* litidionite (KNaCuSi4O10): r²SCAN phonon contribution to the Helmholtz free energy (T = 50 K) 87 meV per atom, phonon contribution to the Helmholtz free energy (T = 100 K) 86 meV per atom, phonon contribution to the Helmholtz free energy (T = 200 K) 77 meV per atom, phonon contribution to the Helmholtz free energy (T = 298 K) 61 meV per atom, phonon contribution to the Helmholtz free energy (T = 600 K) -18 meV per atom, phonon contribution to the Helmholtz free energy (T = 1000 K) -175 meV per atom
* Ca2AgF6 (P-1): r²SCAN phonon contribution to the Helmholtz free energy (T = 50 K) 45 meV per atom, phonon contribution to the Helmholtz free energy (T = 100 K) 43 meV per atom, phonon contribution to the Helmholtz free energy (T = 200 K) 31 meV per atom, phonon contribution to the Helmholtz free energy (T = 298 K) 9 meV per atom, phonon contribution to the Helmholtz free energy (T = 600 K) -98 meV per atom, phonon contribution to the Helmholtz free energy (T = 1000 K) -299 meV per atom
* Cu2AlBS4 (I-4): r²SCAN phonon contribution to the Helmholtz free energy (T = 50 K) 55 meV per atom, phonon contribution to the Helmholtz free energy (T = 100 K) 53 meV per atom, phonon contribution to the Helmholtz free energy (T = 200 K) 41 meV per atom, phonon contribution to the Helmholtz free energy (T = 298 K) 21 meV per atom, phonon contribution to the Helmholtz free energy (T = 600 K) -80 meV per atom, phonon contribution to the Helmholtz free energy (T = 1000 K) -269 meV per atom
* MgMn2O4 (Imma): r2SCAN+U phonon contribution to the Helmholtz free energy (T = 50 K) 72 meV per atom, phonon contribution to the Helmholtz free energy (T = 100 K) 72 meV per atom, phonon contribution to the Helmholtz free energy (T = 200 K) 66 meV per atom, phonon contribution to the Helmholtz free energy (T = 298 K) 53 meV per atom, phonon contribution to the Helmholtz free energy (T = 600 K) -20 meV per atom, phonon contribution to the Helmholtz free energy (T = 1000 K) -173 meV per atom